DFT results

At the r²SCAN level, Ta5 W3 (P4/mmm, tetragonal) shows a net magnetic moment of 0.00 μB per atom.
According to r2SCAN+rVV10, S6 Sn1 Te2 (Pa-3, cubic) has a net magnetic moment of 0.00 μB per atom.